Simulation summary

We ran r2SCAN+U on the (102) surface of BaV3O8 (P-1) (ending in half a plane of O over O) and found that its filled surface states above valence top is 0.49 eV and its tensile surface stress averaged over directions is -0.3 N/m.
When the (001) surface plane of Ca2Al2SiO7 (P2_1, no. 4) (top layer O, then CaSiO) is calculated with r2SCAN, the filled surface states above valence top is 1.02 eV, the empty surface states below conduction bottom is 0.33 eV and the tensile surface stress averaged over directions is 0.7 N/m.
When the (010) surface plane of M-LiTa3O8 (top layer 2 O, then 2 O and 2 Ta) is calculated with r2SCAN, the filled surface states above valence top is 0.39 eV and the tensile surface stress averaged over directions is -1.6 N/m.
When the (001) surface plane of y-Y2Si2O7 (top layer 2 O, then Si) is calculated with r2SCAN, the filled surface states above valence top is 0.91 eV, the empty surface states below conduction bottom is 0.21 eV and the tensile surface stress averaged over directions is 1.2 N/m.
When the (100) surface of Ba2MgBi2 (Cmc21) (ending in Ba2MgBi2 over Ba2MgBi2) is calculated with r2SCAN+rVV10, the filled surface states above valence top is 0.10 eV and the tensile surface stress averaged over directions is 0.1 N/m.
We ran r2SCAN on the (010) surface of Ca3Sn2O7 (Cmc21) (ending in 4 O over 3 O) and found that its filled surface states above valence top is 0.39 eV, its empty surface states below conduction bottom is 0.47 eV and its tensile surface stress averaged over directions is 1.4 N/m.
When the (001) surface plane of Ga4SnO8 (gallium tin oxide) (C2/m, no. 12) (top layer O, then Ga) is calculated with r2SCAN, the filled surface states above valence top is 1.26 eV and the tensile surface stress averaged over directions is 1.9 N/m.
We ran r2SCAN+U on the (10-11) surface of NiPdF6 (R-3) (ending in half a plane of Ni over F) and found that its filled surface states above valence top is 0.81 eV and its tensile surface stress averaged over directions is -1.3 N/m.